DFT results

| crystal | space group | method | remark | net magnetic moment μ [μB/atom] |
|---|---|---|---|---|
| Al32AsN31 | P-43m | r2SCAN meta-GGA | - | 0.00 |
| AgAl2CuS4 | I-4, No. 82 | HSE06 hybrid DFT | - | 0.00 |
| NZnZr3 | Cmcm, No. 63 | DFT (PBEsol) | - | 0.00 |
| Cu15Lu16O48V | P1, No. 1 | r2SCAN+U | the magnetic order is undecided | 0.00 |
| ZnRh2O4 | Fd-3m | HSE06 hybrid DFT | - | 0.00 |
| CTa3 | Cmmm, No. 65 | r2SCAN meta-GGA | - | 0.00 |
| As4CdGe2Zn | I-4, No. 82 | r2SCAN meta-GGA | - | 0.00 |
| Al2SbP | I-42d | HSE06 hybrid DFT | - | 0.00 |
| fluorite-type nickel disilicide | - | revTPSS | - | 0.00 |
| Co2FePb3 | Pmma, No. 51 | r2SCAN meta-GGA | - | 1.05 |
| HfTeSe | P3m1 | r2SCAN+D4 | - | 0.00 |
| CuKO | I4/mmm, No. 139 | r2SCAN meta-GGA | - | 0.00 |